Computed values

According to DFT-r2SCAN, YRhH$_{6}$ [R-3m] has a calculated smallest direct gap of 2.402 eV. According to DFT-PBEsol, Mg$_{2}$Hg$_{4}$SSe$_{5}$ [P3m1] (-3% biaxial strain in the (0001) plane, other dimensions held) has a calculated band gap of 0.00 eV.